Crystal & Space group & Theory & Remark & Alloy formation enthalpy from the Pm-3m parent compounds LaY$_3$Se$_4$ and LaBi$_3$Se$_4$ [meV atom⁻¹] \\
\hline
LaY$_2$BiSe$_4$ & P4/mmm & LDA (VWN) & doubtful: it includes the strain energy of another functional's geometry & 52.70 \\
LaYBi2Se4 & P4/mmm & DFT-LDA & doubtful: the cell and its end members may not have kept one structure & 54.43 \\